Calculated properties

Calculations on SbSeO [I4/mmm] (on the lattice of BiSeO) with M06-SX yield a calculated band gap of 0.63 eV.
Calculations on TiPd<sub>7</sub> [Fm-3m, #225] with r2SCAN+SOC yield a calculated band gap of 0.00 eV.
With DFT (PBEsol), we obtain for Hf<sub>6</sub>Nb<sub>2</sub>VIn<sub>3</sub> [Cmmm, #65] a density of 11.46 g/cm³, a mean distance to the nearest neighbour of 2.906 Å, a lattice constant a of 4.884 Å, a lattice constant b of 14.65 Å, a lattice constant c of 6.694 Å and a mean distance from the V site to its 8 nearest neighbours of 2.871 Å.
Calculations on Ir2CuZn [P4mm] (+0.75% uniaxial strain along [100]) with hybrid DFT (HSE06) yield a calculated band gap of 0.00 eV.